- W2O2(PO4)(P2O7) [P-1], (01-1) surface, ending in O over O (out of 3 O), WOP, O, 2 O (out of 3 O) and O, from the bulk band edges: HSE VBM depth below vacuum 8.0 eV
- Cu2O(112) [I41/amd], outermost layer Cu, subsurface O, from the bulk band edges: HSE VBM depth below vacuum 6.4 eV; vs lab value: Cu2O (Pn-3m): ionisation energy = 5.15 eV (photoemission threshold)
- NH4LiSO4(110) [Pna21], outermost layer O, subsurface 2 H, from the bulk band edges: HSE VBM depth below vacuum 7.7 eV
- Ge3As2P(20-1) [C2/m], outermost layer P, subsurface 2 As, from the bulk band edges: HSE VBM depth below vacuum 4.9 eV
- Ba3B2N4 [P212121], (011) surface, ending in Ba over N, from the bulk band edges: r²SCAN VBM depth below vacuum 2.4 eV
- ScAsO4(112) [Cmcm], outermost layer O, subsurface O, from the bulk band edges: r²SCAN VBM depth below vacuum 7.7 eV
- La5Si2BO13 [Pm], (010) surface, ending in half a plane of La over 2 O, from the bulk band edges: r²SCAN VBM depth below vacuum 4.5 eV
- Sr5V3O13 [P63/m], (10-11) surface, ending in half a plane of O over half a plane of Sr, O, half a plane of O and SrVO, from the bulk band edges: r²SCAN VBM depth below vacuum 6.2 eV
- ordered Cd0.5Zn0.5Te0.25Se0.75(11-1) [C2], outermost layer Te, subsurface CdZn, from the bulk band edges: r²SCAN+rVV10 VBM depth below vacuum 5.8 eV
- Cu2LuO4(111) [C2/c], outermost layer O, subsurface O and LuO, from the bulk band edges: HSE VBM depth below vacuum 6.5 eV
- AgBSe2 [P-1], (01-1) surface, ending in Se over B and Ag, from the bulk band edges: HSE VBM depth below vacuum 6.0 eV
- Hg2AgBS4(100) [Pmn21], outermost layer S, subsurface Hg, from the bulk band edges: HSE VBM depth below vacuum 6.3 eV
- In2TiO3 [Pnma], (101) surface, ending in In over In and O, from the bulk band edges: HSE VBM depth below vacuum 4.8 eV
- CsSbS2 [P21/c], (110) surface, ending in Cs over S, from the bulk band edges: r²SCAN+rVV10 VBM depth below vacuum 4.4 eV
- ordered W0.5Mo0.5O3(100) [Amm2], outermost layer half a plane of O, subsurface MoO2, from the bulk band edges: HSE VBM depth below vacuum 8.5 eV
- Ba10(PO4)6S [P-3], (01-12) surface, ending in BaO (out of Ba3O) over O, O (out of PO3), half a plane of Ba, PO2 (out of PO3), 2 Ba (out of Ba3O) and Ba, from the bulk band edges: HSE VBM depth below vacuum 4.6 eV
- TiCu2Rb2S4(001) [P42/mcm], outermost layer half a plane of Rb, subsurface 2 S, from the bulk band edges: HSE (remark: The ionisation energy lies outside the usual range, so it may be wrong) VBM depth below vacuum 2.3 eV
- CdN4H12B6O10(110) [Fdd2], outermost layer H (out of NH4B2O2), subsurface half a plane of O, B, NH3B2O2 (out of NH4B2O2) and H2O2, from the bulk band edges: HSE VBM depth below vacuum 7.9 eV
- Nd2HgO4 [C2/m], (311) surface, ending in NdO over O, from the bulk band edges: r²SCAN (remark: 4f levels left out) VBM depth below vacuum 5.2 eV
- WInO4(11-1) [P21/c], outermost layer O, subsurface O and In2W2O4, from the bulk band edges: r²SCAN+U VBM depth below vacuum 5.5 eV
- IrSiTe [P21/c], (001) surface, ending in Te over Si, from the bulk band edges: HSE VBM depth below vacuum 5.5 eV
- Zn2MoO4(SeO3) [P21], (001) surface, ending in OSe over 2 O, from the bulk band edges: HSE VBM depth below vacuum 8.4 eV
- LuAlO3 [Imma], (130) surface, ending in half a plane of LuO over O, from the bulk band edges: r²SCAN VBM depth below vacuum 6.2 eV
- ordered Mg0.5Zn0.5Se(010) [Pmn21], outermost layer ZnSe, subsurface MgSe, from the bulk band edges: r²SCAN+rVV10 VBM depth below vacuum 6.5 eV